Formula & Symmetry & Method & Result \\
\hline
ReCs$_2$ClF$_6$ & C2/m, no. 12 & r2SCAN & quadrupole coupling size (Re) 1227 MHz; highest NQR line (Re) 368 MHz; field gradient Vzz (Cl) -1.83 ×10²¹ V/m²; field gradient's asymmetry (Cl) 0.43; quadrupole coupling size (Cl) 3.61 MHz; highest NQR line (Cl) 1.86 MHz \\
CrGeSe$_4$ & C2/m, no. 12 & HSE06 & calculated band gap 0.00 eV \\
Ba$_2$GeO$_4$ & P2$_1$/c, no. 14 & r2SCAN & electron mass (at 8° from [10−1]) 0.41 m_e; electron mass (at 4° from [101]) 0.48 m_e; electron mass (along b) 0.49 m_e \\
Zn$_2$AuCa$_8$ & C2/m, no. 12 & r2SCAN & bulk over shear modulus 2.20; longitudinal sound speed 3.64 km/s; transverse sound speed 1.94 km/s; mean sound speed 2.16 km/s; Debye temperature 204 K; minimum lattice thermal conductivity 0.42 W/(m K) \\
HfZr2Au & P4mm & r2SCAN & interband ε2 (0.5 eV) 79; interband ε2 (0.75 eV) 55; interband ε2 (1 eV) 42; interband ε2 (1.25 eV) 40; interband ε2 (1.5 eV) 32; interband ε2 (2 eV) 27 \\
KTlRuF6 & I-4m2 & r2SCAN & elastic constant (C11) 33.4 GPa; elastic constant (C12) 16.8 GPa; elastic constant (C13) 17.0 GPa; elastic constant (C33) 31.2 GPa; elastic constant (C44) 6.9 GPa; elastic constant (C66) 9.4 GPa \\
Rh$_2$YLaGe$_4$ & Immm, no. 71 & r2SCAN & permittivity at 633 nm (ε1) 5.2; permittivity at 633 nm (ε2) 14 \\
LaAcO2(O2) & Cm & r2SCAN + SOC & valence spin splitting 11 meV; conduction spin splitting 8 meV \\
TaMo5 & C2/m & r2SCAN & states at Fermi level with spin-orbit coupling 0.47 per eV per atom \\
ScAmSe3 & Cmcm & r2SCAN & mean Bader charge (Sc) 1.80 e; mean Bader charge (Am) 1.65 e; mean Bader charge (Se) -1.15 e \\
Sn$_2$CoZr$_2$ & C2/m, no. 12 & r2SCAN & sizes of spin moments (with spin-orbit coupling, Co) 1.23 μB \\
Au$_3$PtCa$_3$ & C2/m, no. 12 & r2SCAN & plasma frequency 3.38 eV; rms Fermi velocity 5.81 ×10⁵ m/s; resistivity times mean free path 26.5 ×10⁻¹⁶ Ω m²; lowest plasma frequency 3.03 eV; highest plasma frequency 3.72 eV; resistivity times mean free path along best axis 22.3 ×10⁻¹⁶ Ω m² \\
ordered Sr$_{1.5}$Ca$_{0.5}$Bi & Ibam, no. 72 & r2SCAN+rVV10 & distance to the next valence band of its spin 0.33 eV \\
PdCuO$_2$ & Pmna, no. 53 & r2SCAN & shear modulus 41.4 GPa; Young's modulus 115 GPa; Poisson ratio 0.39; density 7.25 g/cm³; hydrostatic bulk modulus 166 GPa; universal anisotropy index 2.7 \\
Ni$_3$CoY$_3$ & C2/m, no. 12 & r2SCAN & states at the Fermi level per eV per atom of its element (Y 4d) 0.58; states at the Fermi level per eV per atom of its element (Co 3d) 0.79; states at the Fermi level per eV per atom of its element (Ni 3d) 0.37 \\
Ga$_2$Au$_6$Cu$_3$ & P$\bar{1}$, no. 2 & r2SCAN & resistivity times mean free path along worst axis 13.9 ×10⁻¹⁶ Ω m² \\